Simulation summary

HSnPO₃, two-dimensional crystal, uniaxially strained in-plane by +2.25%, normal to a shortest lattice vector by SCAN → IP 6.44 eV
SnGeBi₄Se₄Te₄, two-dimensional crystal by PBE (remark: doubtful) → IP 4.90 eV